DFT results

Task: estimate the HSE result for a neutral selenium-on-silicon antisite defect (SeSi) (next to 2 Se and 2 Si) in a sheet of Si2Se (24 atoms/cell).
Answer: height between the outermost atoms 7.233 Å, mean outward shift of the defect site's first shell of neighbours 0.236 Å and largest shift of a host atom 0.449 Å

Task: estimate the r²SCAN result for a neutral Ti vacancy (next to 4 S and 2 Se) in a sheet of Hf3Ti2S4Se6 (30-atom cell).
Answer: height between the outermost atoms 3.462 Å

Task: estimate the r²SCAN result for a neutral germanium-on-tellurium antisite defect (GeTe) in a sheet of GeTe (36 atoms/cell).
Answer: height between the outermost atoms 4.876 Å, mean outward shift of the defect site's first shell of neighbours -0.231 Å and largest shift of a host atom 0.233 Å

Task: estimate the r²SCAN result for a neutral tantalum-on-hafnium antisite defect (TaHf) in a sheet of Hf2TaSe6 (36 atoms/cell).
Answer: height between the outermost atoms 3.247 Å, mean outward shift of the defect site's first shell of neighbours -0.026 Å and largest shift of a host atom 0.166 Å